| Compound | Space group | Functional | Result |
|---|---|---|---|
| KCu5V3O13 | P-1, No. 2 | r²SCAN+U | O 2p electron count per atom (filled states) 4.9; O 2p-band center vs. VBM (occupied states) -2.77 eV |
| Cs2Np3O8(SeO3)2 | P-1, No. 2 | r²SCAN+U | Cs 5p electron count per atom (filled states) 6.0; Cs 5p-band center vs. VBM (occupied states) -6.38 eV; Np 6d electron count per atom (filled states) 1.6; Np 6d-band center vs. VBM (occupied states) -3.43 eV; Np 5f electron count per atom (filled states) 3.7; Np 5f-band center vs. VBM (occupied states) -1.53 eV |
| YCu2GaSi | I4mm | r2SCAN | Ga 4p electron count per atom (filled states) 2.6; gallium 4p band centre (filled states only, Fermi level at zero) -2.98 eV; Si 3p electron count per atom (filled states) 3.2; silicon 3p band centre (filled states only, Fermi level at zero) -3.38 eV |
| Ba3PtAu2 | Cmmm, No. 65 | r2SCAN | Ba 5p electron count per atom (filled states) 6.0; barium 5p band centre (filled states only, Fermi level at zero) -14.22 eV; Pt 5d electron count per atom (filled states) 9.5; platinum 5d band centre (filled states only, Fermi level at zero) -2.64 eV; Au 5d electron count per atom (filled states) 9.8; gold 5d band centre (filled states only, Fermi level at zero) -4.65 eV |
| Sr2SnSe2S2 | P21/m, No. 11 | r²SCAN+rVV10 | Sn 5s electron count per atom (filled states) 1.2; Sn 5s-band center vs. VBM (occupied states) -8.52 eV; Sn 5p electron count per atom (filled states) 2.1; Se 4p electron count per atom (filled states) 4.9; Se 4p-band center vs. VBM (occupied states) -1.74 eV; S 3p electron count per atom (filled states) 5.0 |
| Pd3CuAs | P21/m | r2SCAN | Pd 4d electron count per atom (filled states) 9.3; palladium 4d band centre (filled states only, Fermi level at zero) -3.00 eV; Cu 3d electron count per atom (filled states) 9.7; copper 3d band centre (filled states only, Fermi level at zero) -2.62 eV; As 4s electron count per atom (filled states) 1.6; arsenic 4s band centre (filled states only, Fermi level at zero) -11.93 eV |
| ScNpO4 | Cmmm, No. 65 | r²SCAN+U | Sc 3d electron count per atom (filled states) 1.1; Sc 3d-band center vs. VBM (occupied states) -3.68 eV; Np 6d electron count per atom (filled states) 1.5; Np 6d-band center vs. VBM (occupied states) -4.15 eV; Np 5f electron count per atom (filled states) 3.6; Np 5f-band center vs. VBM (occupied states) -1.72 eV |
| PdAsSe3 | P21/m, No. 11 | r²SCAN+rVV10 | Pd 4d electron count per atom (filled states) 8.9; palladium 4d band centre (filled states only, Fermi level at zero) -3.72 eV; As 4s electron count per atom (filled states) 1.8; arsenic 4s band centre (filled states only, Fermi level at zero) -11.14 eV; As 4p electron count per atom (filled states) 2.9; Se 4p electron count per atom (filled states) 4.3 |
| Y3Ag2Au | P4/mmm, No. 123 | r2SCAN | Y 4d electron count per atom (filled states) 2.1; yttrium 4d band centre (filled states only, Fermi level at zero) -2.14 eV; Ag 4d electron count per atom (filled states) 9.7; silver 4d band centre (filled states only, Fermi level at zero) -5.22 eV; Au 5d electron count per atom (filled states) 9.6; gold 5d band centre (filled states only, Fermi level at zero) -5.07 eV |
| Pd2CuZn6 | P6/mmm | r2SCAN | Pd 4d electron count per atom (filled states) 9.5; palladium 4d band centre (filled states only, Fermi level at zero) -3.32 eV; Cu 3d electron count per atom (filled states) 9.8; copper 3d band centre (filled states only, Fermi level at zero) -3.28 eV; Zn 3d electron count per atom (filled states) 10; zinc 3d band centre (filled states only, Fermi level at zero) -7.87 eV |
| Ti2Fe2RhIrGa2 | P-4m2, No. 115 | r2SCAN | Ti 3d electron count per atom (filled states) 2.8; titanium 3d band centre (filled states only, Fermi level at zero) -2.91 eV; Fe 3d electron count per atom (filled states) 7.0; iron 3d band centre (filled states only, Fermi level at zero) -1.79 eV; Rh 4d electron count per atom (filled states) 8.3; rhodium 4d band centre (filled states only, Fermi level at zero) -3.76 eV |
| KAl3Si3O10(OH)2 | Cc, No. 9 | r2SCAN | Si 3p electron count per atom (filled states) 0.9; Si 3p-band center vs. VBM (occupied states) -4.86 eV; O 2p electron count per atom (filled states) 5.2; O 2p-band center vs. VBM (occupied states) -2.84 eV |